First-principles data

crystal  case  functional  remark  result
amorphous 2:1:3 indium-gallium-zinc oxide  O atom (neighbours Ga at 1.91 Å (which has 4 O), Zn at 2.00 Å (4 O), Zn at 2.11 Å (4 O), In at 2.17 Å (4 O)), defect-free, quenched sample 3, 1 eV broadening, energy scale calibrated to ZnO's measured peak  r2SCAN with half a core hole  not checked against measurements; a learned potential made the glass  O K-edge absorption cross section at the 1st of 4 peaks 1.06 Mb; oxygen K-edge photoabsorption cross section at peak 2 of 4 1.34 Mb; O K-edge XAS peak height (absolute cross section, 3rd of 4 peaks) 0.87 Mb; O K-edge XAS peak cross-section (peak 4 of 4) 0.46 Mb
2H-WSe2  substitutional Cl impurity at the Se site next to a substitutional P impurity at the Se site (Cl_{Se}–P_{Se}), 2H polytype, at the measured lattice, charge 0, C3v symmetry, local vibrational mode: the highest of 2  r2SCAN  -  Δω (³⁵Cl → ³⁷Cl), harmonic, at the defect's Cl atom -0.6 cm-1
cubic Y2O3  substitutional Bi impurity at the Y site (Bi_{Y}), on the Y site with 6 O neighbours at a mean 2.28 Å, net spin 1 μB at charge -1 and 0 μB at charge -2, in a metastable form at charge -1  r2SCAN  one charge is never the lowest (negative U); the host also self-traps holes; such values missed their lab check  PL FWHM (0 K, hole capture, initial charge -2) 0.44 eV
Y–O bond cleavage in YCl2(H2O)-OY(OH)2(H2O) (a cluster model of Y2O3) by H3PO4 in aqueous solution  3 further explicit waters, etchant at 1 mol/L, a path on which the metal first binds the new group  PBE0-D3(BJ)/SMD//B3LYP-D4  this method missed its lab check; includes the metal's uptake of water; the metal may hold too few waters; forms with a further bridge, which can be much lower, were left out  Gibbs free energy change ΔG on going from the separated reactants to the second TS (Y–O bond formation) at 25 °C -148.8 kJ/mol; relative free energy of the bond-intact second intermediate bearing a new non-aqua ligand on the metal (25 °C, sum of isolated reactants set to zero) -163.4 kJ/mol; Gibbs free energy of TS3 (H transfer) relative to the separated reactants at 25 °C -126.9 kJ/mol